1. a-InGaZnO (In:Ga:Zn = 1:1:4), Zn atom (bonded to 4 O; 3.45 Å from the defect) at an O vacancy (charge 0; the missing O was bonded to 1 In, 1 Ga and 1 Zn; nearest metals In at 1.1 Å, Zn at 1.8 Å, Ga at 2.9 Å, Zn at 3.1 Å and Zn at 3.3 Å): HSE06 on r²SCAN geometries (remark: such values missed their lab check; a learned potential made the glass) zinc-67 quadrupolar coupling C_Q 26.3 MHz
2. bare Mo(110), reaction Ta(NMe2)5 → Ta(NMe2)4* + NMe2* (Ta(NMe2)5 = pentakis(dimethylamido)tantalum), 1.12 nm² cell: rev-vdW-DF2//r²SCAN+rVV10 (remark: r2SCAN+rVV10 missed its lab check on barriers; the saddle covers only part of the step) ΔE‡ relative to the separated reactants -0.88 eV
3. gaseous SnFI2⁺, singlet, cation of: fluorodiiodotin: ωB97X-D3(BJ) Sn partial atomic charge (Hirshfeld) 0.75 e, F partial atomic charge (Hirshfeld) -0.22 e, charge on each iodine atom by Hirshfeld partitioning 0.23 e
4. methylated amorphous SiO2 with 2.8 × 10¹⁴ Si-CH3/cm² and 1.4 × 10¹⁴ OH/cm² (SiOCH model), MoO2Cl2 adsorbed on a full inhibitor layer of trimethoxy(propyl)silane (bound by Si(nPr)(OMe)3 + H* → SiC5H13O2* + CH4O; 0.7 per nm²), cell footprint 1.45 nm²: optB88-vdW//r²SCAN+rVV10 (remark: not checked against measurements; one patch of a glass that a learned potential made; the slab may have a lower form) energy of molecular adsorption, with negative values meaning bound -0.56 eV
5. a single S adatom on Co(0001): RPBE (remark: the same calculation in r2SCAN+rVV10 missed its lab check on barriers) activation energy for adatom hopping along the easiest direction 0.204 eV
6. bare W(110) surface, reaction HfCp(NMe2)3 → C11H22HfN3* + H* (by C-H scission; HfCp(NMe2)3 = (cyclopentadienyl)tris(dimethylamido)hafnium) at a full inhibitor layer of acetic acid (bound by AcOH → C2H3O2* + ½ H2; 7.4 per nm²), less one molecule per cell,, 1.48 nm² surface unit cell, gas-phase pressure of 10 Pa: transition-state theory on optB88-vdW//r²SCAN+rVV10 (remark: not checked against measurements; with estimated vibrations) Arrhenius activation energy of the surface reaction starting from the adsorbed state at 250 °C 2.30 eV, log10 of the forward rate constant from the adsorbed state (s⁻¹) at 250 °C -13.9, log10 of the reaction probability per impingement at T = 250 °C -27.7
7. low-density amorphous InGaZnO4 (5.53 g/cm³), In atom (bonded to 5 O; 2.54 Å from the defect) at interstitial H (charge +1; as a hydroxyl; nearest metals In at 2.5 Å, Zn at 2.6 Å, Zn at 2.8 Å, Ga at 2.9 Å and Zn at 3.2 Å): HSE06 on r²SCAN geometries (remark: such values missed their lab check, which had only other elements; a learned potential made the glass) ¹¹⁵In nuclear quadrupole coupling constant (C_Q) -190 MHz
8. the aqueous cleavage of the Ge-O bond of Ge(OH)F2-OGe(OH)3 (a cluster model of GeO2) by HF with H3O⁺, 3 further explicit waters, etchant at 1 mol/L, its parts already together, associative path: ωB97M-V/SMD//B3LYP-D4 (remark: this method missed its lab check) G_rel of the product complex (25 °C, reference: infinitely separated reactants) 3.6 kJ mol⁻¹